Computed values

With rev-vdW-DF2, we obtain for the band of the antisymmetric Hf-N stretch of N bonded to two C and Hf (mixed with the rock of CH3 bonded to N; symmetric N-C stretch of CH3 bonded to N; 2 modes per cell) at the reacting site after the step Si-H* + Hf(NMe2)4 → Si-Hf(NMe2)3* + HNMe2 on H/4H-SiC(0001) (1 ML, Si on-top sites) (1.0 nm² cell) (remark: the product may have lower forms) a harmonic band position averaged over modes with intensities as weights of 533 1/cm. Calculations on single Pb atom on suspended single-layer 1T-SnS2 with one V_S in the top face with HSE06+rVV10 on r2SCAN+rVV10 geometries (remark: not checked against measurements) yield an energy barrier for penetration through the sheet from above, measured from the landing site of 2.05 eV and an activation energy for passing through the sheet from below, starting from the landing site of 1.98 eV. With r2SCAN molecular dynamics, we obtain for the recoil ejection of InF from the surface of fluorinated bixbyite In2O3(111), with 10.1 F per nm² (kick along the outward normal to the group InF as a whole with ligands that it shared with its neighbours, which has 2 In-O, 3 In-F and 1 F-In bonds to the surface and whose In lies 1.32 Å below the highest atom, 1.78 nm² cell at 0 K, one trajectory after a recoil of 11.77 eV, the departing fragment being the kicked atoms with any ligands that hung on them, less any that have broken away) a perpendicular kinetic energy of the ejecting fragment, t = 14.14 fs of 10.39 eV, a perpendicular kinetic energy of the ejecting fragment, t = 26.03 fs of 8.85 eV, a perpendicular kinetic energy of the ejecting fragment, t = 41.62 fs of 7.21 eV, a perpendicular kinetic energy of the ejecting fragment, t = 57.14 fs of 5.78 eV, a perpendicular kinetic energy of the ejecting fragment, t = 75.17 fs of 4.58 eV and a perpendicular kinetic energy of the ejecting fragment, t = 95.58 fs of 3.59 eV. With rev-vdW-DF2, we obtain for an ordered monolayer of the amine C10H6F17N (R-NH2 → RNH2*, R = 1H,1H,2H,2H-perfluorodecyl) on bare RuAl(110) (2.66 molecules per nm², 1 per cell) (remark: this kind of calculation missed its lab check; r2SCAN+rVV10's magnetism here may be an artefact; such changes were mostly too negative) a work function shift relative to the uncoated surface of -1.06 eV. With r2SCAN meta-GGA, we obtain for non-crystalline In-Ta oxide with In and Ta in a 5:1 molar ratio (remark: a learned potential made the glass; not checked against measurements) a mean m*e (electron effective mass) of 0.281 m_0, a high-frequency relative permittivity (ε∞) of 4.49 and a density of 7.25 g/cm³. With optB86b-vdW on r2SCAN geometries, we obtain for Ir on Si's site in NbSi2 (P6222) (remark: not checked against measurements) an Ir impurity formation energy, referenced to bulk Ir and bulk Si of 1.31 eV. Calculations on a Zn atom (bonded to 4 O at 1.95 to 2.12 Å; 2.0 Å from the defect's centre; 1.5 Å into the amorphous InGaZn4O7 from the interface) at an O vacancy (charge 0; 0.6 Å into the amorphous InGaZn4O7 from the interface) in a stack of amorphous InGaZn4O7 capped with amorphous HfO2 with PBEsol ΔSCF on HSE06 geometries (remark: atoms' shifts narrowly missed their lab check; one small model of the interface) yield a ΔEB(Zn 2p) relative to the same atom in the defect-free system of -0.09 eV, a Zn 2p initial-state shift referenced to the same atom without the defect of 0.16 eV and a final-state term of ΔEB(Zn 2p) relative to the same atom in the defect-free model of -0.25 eV. With BEEF-vdW on rev-vdW-DF2 geometries, we obtain for an ordered monolayer of the phosphonic acid C4H11O3P (R-PO(OH)2 → RPO3H* + H*, R = butyl, H* on a surface anion) on bare tetragonal SrTiO3(001), SrO-ended (remark: not checked against measurements; a small difference, which magnifies errors; at one density or more, protons moved, so the layer isn't quite the equation's product; at one density or more, includes a rearrangement of the surface) an incremental reaction energy per added molecule (2.20 → 3.30 nm⁻², negative if exothermic) of -1.1 eV. With r2SCAN meta-GGA, we obtain for diffusion of the Si vacancy along the coincidence interface of tetragonal WSi2(110) with Ti-terminated TiN(111) (matched at 4:9 surface cells, rotated by 0.2°, TiN strained by 1.2% and 0.4%) (remark: this method missed its lab check; an idealized interface) an energy change on moving the defect from bulk WSi2 to the boundary (negative if energetically favourable) of -0.67 eV. With r2SCAN on HSE06 geometries, we obtain for Tc on Sn's site in rutile SnO2 (P42/mnm) (charge +2, spin 1/2, about D2h symmetry, nucleus: O with 3 Sn at 2.04 to 2.07 Å, 5.67 Å from the atom with the most spin, mean of 4 alike) (remark: in a test radical the isotropic part was over 25% off the all-electron value) a ¹⁷O isotropic hyperfine coupling constant of -0.68 MHz and an A_dip(¹⁷O) (A∥ = A_iso + 2A_dip) of -0.26 MHz. With LAK on r2SCAN geometries, we obtain for a Ga atom (bonded to 4 O; 3.57 Å from the defect) at an O vacancy holding two H (charge +2; as one H on metal and a hydroxyl; the missing O was bonded to 1 Ga and 3 Zn; nearest metals Zn at 1.8 Å, Zn at 1.9 Å, Ga at 2.2 Å, Zn at 2.9 Å and Ga at 3.3 Å) in amorphous In-Ga-Zn oxide (In:Ga:Zn = 1:3:2) (remark: such values missed their lab check; a learned potential made the glass; the sign means little, as η is near 1) a quadrupole interaction constant C_Q of the ⁷¹Ga nucleus of -19.2 MHz. With rev-vdW-DF2, we obtain for an ordered monolayer of C6H6O (R-OH → RO* + ½ H2, R = phenyl) on clean platinum (111) surface (5 molecules per nm², 2 per cell) (remark: this kind of calculation missed its lab check; such tilts were far too large) an average tail tilt angle from the surface normal of 43 deg. Calculations on the Cu_Ir substitutional defect at the coincidence interface between IrAl(110) and O-terminated SiO2(0001) (α-quartz) (one solute atom per 1.27 nm², matched at 10:6 surface cells, rotated by 0°, SiO2 strained by 1.4% and -0.6%) with r2SCAN meta-GGA (remark: not checked against measurements; an idealized interface, with no sites tried inside the SiO2; the partner has distorted; the host has moments that may be an artifact) yield a ΔE_seg for the lowest-energy segregation site, bulk IrAl substitutional reference (negative = attractive) of -2.13 eV. With LAK on r2SCAN geometries, we obtain for the nearest metal to an H on metal at an O vacancy holding two H (charge 0) in amorphous ternary oxide containing gallium and zinc in a mole ratio of 1 to 5 (remark: such values missed their lab check; a learned potential made the glass; most sites include a lasting rearrangement of the glass) a ⁶⁷Zn QCC magnitude (C_Q), avg. of 10 sites where the metal is Zn of 22.4 MHz, a smallest absolute ⁶⁷Zn NQCC (C_Q) of 10 sites with Zn in that position of 14.9 MHz, a maximum absolute nuclear quadrupole coupling constant C_Q of zinc-67 among 10 sites where that atom is zinc of 45.8 MHz, a ⁶⁷Zn C_Q magnitude std. dev. (1σ, 10 Zn sites) of 11.1 MHz, an arithmetic mean of the unsigned ⁷¹Ga quadrupole couplings C_Q (eQV_zz/h) at 6 such gallium sites of 13.8 MHz and a minimum absolute ⁷¹Ga quadrupolar coupling constant C_Q among 6 sites where that atom is Ga of 6.5 MHz. Calculations on the Langmuir–Hinshelwood step WOCl4* + Si* → WOCl3* + SiCl* on Si-precovered (14.5 Si per nm²), Si-terminated tetragonal WSi2(112) (1.24 nm² cell) with harmonic transition-state theory on r2SCAN+rVV10//rev-vdW-DF2 (remark: the same calculation in rev-vdW-DF2 missed its lab check on clean surfaces' barriers; the surface itself rearranges; the layer rearranges into a lower form than its reference; the search may have missed a lower arrangement of the layer; only an estimate, as no saddle converged) yield a log10(kf/s⁻¹) at 200 °C, per site at unit coverages of 1.1, a log10(kf/s⁻¹) at 300 °C, per site at unit coverages of 3.3, a log10(kf/s⁻¹) at 400 °C, per site at unit coverages of 4.8 and a log10 of the site-normalized backward rate constant in s⁻¹ at unit coverages, 300 °C of -7.0. With RPBE//r2SCAN+rVV10, we obtain for the etch step (*Ge)(*GeH)2Ge• + CH2F2(g) → (*Ge)(*GeH)2GeF + CH2F(g) (the dangling bond taking F from CH2F2) on H-Ge(110) surface with each top Ge atom singly terminated (1.36 nm² cell) (remark: r2SCAN+rVV10 missed its lab check on barriers; semilocal DFT tends to lower or remove radicals' barriers) an activation energy from the adsorbed state of 1.17 eV, a ΔE‡ measured from the separated reactants of 1.24 eV, an activation energy of the reverse reaction starting from the adsorbed products of 0.71 eV and a ΔE_overall (maximum of later-state minus earlier-state energy, incl. desorption) of 1.24 eV.